Q: What does HSE06 with independent particles, at long wavelengths give for tetragonal ZrOS (wavelength: 193)?
A: The n(0) (HSE06, IPA) is 2.83 and the long-wavelength birefringence in the independent-particle approximation with HSE06 bands is 0.060.

Task: estimate the HSE06 with independent particles, at long wavelengths result for Zr3TiO4S4 (space group P4mm, tetragonal) (wavelength: 193).
Answer: n(0) (HSE06, IPA) 3.06 and long-wavelength birefringence in the independent-particle approximation with HSE06 bands 0.075